Calculated properties

An In atom (neighbours O at 2.07, 2.12, 2.15, 2.23 and 2.28 Å; nearest metal In at 3.28 Å; 3.01 Å from the defect) at an O vacancy (charge +2; the missing O was bonded to 3 In and 1 Zn; nearest metals Zn at 1.9 Å, In at 1.9 Å, In at 2.6 Å, In at 2.9 Å and In at 3.0 Å) in amorphous InGaZnO_x (In/Ga/Zn molar ratio 3/1/2) was studied in r²SCAN (remark: not checked against measurements; a learned potential made the glass; without the cell's charged background, about 0.2 eV higher per unit of positive charge; with the core hole its sign may differ), where its initial-state contribution to the In 1s binding energy shift from the average over In atoms in the defect-free film equals 0.52 eV and its initial-state chemical shift of the In 1s XPS binding energy from the same atom's defect-free value equals 0.56 eV.

Within r²SCAN, an In atom (neighbours O at 2.07, 2.10, 2.14, 2.18, 2.19 and 2.29 Å; nearest metal Ga at 3.06 Å) in amorphous InGaZnO_x (In/Ga/Zn molar ratio 3/1/1) (pristine structure from quench run 1) (remark: not checked against measurements; a learned potential made the glass) is found to have an initial-state contribution to the In 1s binding energy shift from the average over In atoms in the defect-free film of -0.40 eV.

An In atom (bonded to 5 O and 1 H; to 5 O without the defect; 2.11 Å from the defect) at an O vacancy holding two H (charge 0; as two H on metals; the missing O was bonded to 3 In and 1 Ga; nearest metals Ga at 1.9 Å, In at 2.3 Å, In at 2.4 Å, In at 2.8 Å and In at 3.6 Å) in amorphous InGaZnO4 of low density (5.53 g/cm³) was studied in r²SCAN (remark: not checked against measurements; a learned potential made the glass; includes a lasting rearrangement of the glass; with the core hole its sign may differ), where its initial-state contribution to the In 1s binding energy shift from the average over In atoms in the defect-free film equals -0.19 eV and its initial-state chemical shift of the In 1s XPS binding energy from the same atom's defect-free value equals 0.06 eV.

An In atom (bonded to 4 O and 1 H; to 5 O without the defect; 2.22 Å from the defect) at an O vacancy holding one H (charge +1; as H on metal; the missing O was bonded to 2 In and 1 Ga; nearest metals Ga at 1.8 Å, In at 2.1 Å, In at 2.2 Å, Ga at 3.1 Å and Ga at 3.2 Å) in amorphous InGaZnO_x (In/Ga/Zn molar ratio 1/3/2) was studied in r²SCAN (remark: not checked against measurements; a learned potential made the glass; without the cell's charged background, about 0.2 eV higher per unit of positive charge; with the core hole its sign may differ), where its initial-state contribution to the In 1s binding energy shift from the average over In atoms in the defect-free film equals 0.62 eV and its initial-state chemical shift of the In 1s XPS binding energy from the same atom's defect-free value equals 0.70 eV.

An In atom (bonded to 6 O; 3.07 Å from the defect) at interstitial H (charge -1; as H on metal; nearest metals Zn at 1.6 Å, Zn at 1.7 Å, In at 2.9 Å, In at 3.1 Å and Zn at 3.3 Å) in amorphous InGaZnO_x (In/Ga/Zn molar ratio 2/1/3) was studied in r²SCAN (remark: not checked against measurements; a learned potential made the glass; usually not the lowest form at this charge; without the cell's charged background, about 0.2 eV higher per unit of positive charge; with the core hole its sign may differ), where its initial-state contribution to the In 1s binding energy shift from the average over In atoms in the defect-free film equals 0.17 eV and its initial-state chemical shift of the In 1s XPS binding energy from the same atom's defect-free value equals 0.14 eV.

Within r²SCAN, an In atom (bonded to 5 O; 2.81 Å from the defect) at interstitial H (charge -1; as H on metal; nearest metals In at 1.9 Å, In at 1.9 Å, In at 2.5 Å, In at 2.8 Å and Zn at 3.3 Å) in amorphous InGaZnO_x (In/Ga/Zn molar ratio 5/1/3) (remark: not checked against measurements; a learned potential made the glass; usually not the lowest form at this charge; without the cell's charged background, about 0.2 eV higher per unit of positive charge; with the core hole its sign may differ) is found to have an initial-state contribution to the In 1s binding energy shift from the average over In atoms in the defect-free film of 0.08 eV and an initial-state chemical shift of the In 1s XPS binding energy from the same atom's defect-free value of 0.06 eV.

Within r²SCAN, an In atom (bonded to 6 O; to 5 O without the defect; 2.56 Å from the defect) at an O vacancy holding two H (charge +2; as one H on metal and a hydroxyl; the missing O was bonded to 1 In, 1 Ga and 1 Zn; nearest metals Ga at 1.8 Å, Zn at 2.1 Å, In at 2.1 Å, Ga at 3.0 Å and Zn at 3.6 Å) in amorphous InGaZnO_x (In/Ga/Zn molar ratio 2/1/1) (remark: not checked against measurements; a learned potential made the glass; includes a lasting rearrangement of the glass; without the cell's charged background, about 0.2 eV higher per unit of positive charge; with the core hole its sign may differ) is found to have an initial-state contribution to the In 1s binding energy shift from the average over In atoms in the defect-free film of -0.03 eV and an initial-state chemical shift of the In 1s XPS binding energy from the same atom's defect-free value of -0.20 eV.

Within r²SCAN, an In atom (bonded to 6 O; 2.62 Å from the defect) at interstitial H (charge +1; as a hydroxyl; nearest metals Ga at 2.4 Å, In at 2.6 Å, Ga at 2.9 Å, In at 3.0 Å and In at 3.2 Å) in amorphous indium-gallium oxide (1:1 In:Ga) (remark: not checked against measurements; a learned potential made the glass; without the cell's charged background, about 0.2 eV higher per unit of positive charge; with the core hole its sign may differ) is found to have an initial-state contribution to the In 1s binding energy shift from the average over In atoms in the defect-free film of 0.37 eV and an initial-state chemical shift of the In 1s XPS binding energy from the same atom's defect-free value of 0.43 eV.

An In atom (bonded to 4 O; to 5 O without the defect; 3.68 Å from the defect) at interstitial H (charge +1; as a hydroxyl; nearest metals Ga at 2.5 Å, In at 2.7 Å, Zn at 2.7 Å, In at 2.9 Å and Ga at 2.9 Å) in amorphous InGaZnO_x (In/Ga/Zn molar ratio 1/2/1) was studied in r²SCAN (remark: not checked against measurements; a learned potential made the glass; without the cell's charged background, about 0.2 eV higher per unit of positive charge; with the core hole its sign may differ), where its initial-state contribution to the In 1s binding energy shift from the average over In atoms in the defect-free film equals 0.29 eV and its initial-state chemical shift of the In 1s XPS binding energy from the same atom's defect-free value equals 0.18 eV.

Within r²SCAN, an In atom (bonded to 6 O; 2.87 Å from the defect) at interstitial H (charge +1; as a hydroxyl; nearest metals Ga at 2.4 Å, Zn at 2.6 Å, In at 2.7 Å, Ga at 2.8 Å and In at 2.9 Å) in amorphous InGaZnO_x (In/Ga/Zn molar ratio 2/2/1) (remark: not checked against measurements; a learned potential made the glass; without the cell's charged background, about 0.2 eV higher per unit of positive charge; with the core hole its sign may differ) is found to have an initial-state contribution to the In 1s binding energy shift from the average over In atoms in the defect-free film of 0.52 eV and an initial-state chemical shift of the In 1s XPS binding energy from the same atom's defect-free value of 0.18 eV.

Within r²SCAN, an In atom (bonded to 6 O; 3.20 Å from the defect) at an O vacancy holding one H (charge +1; as H on metal; the missing O was bonded to 2 Ga and 1 Zn; nearest metals Ga at 1.8 Å, Zn at 2.1 Å, Ga at 2.3 Å, Zn at 2.9 Å and In at 3.2 Å) in amorphous InGaZnO_x (In/Ga/Zn molar ratio 2/1/2) (remark: not checked against measurements; a learned potential made the glass; without the cell's charged background, about 0.2 eV higher per unit of positive charge; with the core hole its sign may differ) is found to have an initial-state contribution to the In 1s binding energy shift from the average over In atoms in the defect-free film of 0.04 eV and an initial-state chemical shift of the In 1s XPS binding energy from the same atom's defect-free value of -0.03 eV.

Within r²SCAN, an In atom (bonded to 4 O; to 5 O without the defect; 2.03 Å from the defect) at an O vacancy holding one H (charge -1; as H on metal; the missing O was bonded to 1 In, 1 Ga and 2 Zn; nearest metals Zn at 1.6 Å, In at 2.0 Å, In at 2.2 Å, Zn at 2.3 Å and Ga at 3.0 Å) in amorphous InGaZnO_x (In/Ga/Zn molar ratio 4/2/3) (remark: not checked against measurements; a learned potential made the glass; it may ionize in a larger cell; metals trap two of the electrons, and in HSE06 such forms are almost never as stable as charge +1; without the cell's charged background, about 0.2 eV higher per unit of positive charge; with the core hole its sign may differ) is found to have an initial-state contribution to the In 1s binding energy shift from the average over In atoms in the defect-free film of 0.27 eV and an initial-state chemical shift of the In 1s XPS binding energy from the same atom's defect-free value of 0.37 eV.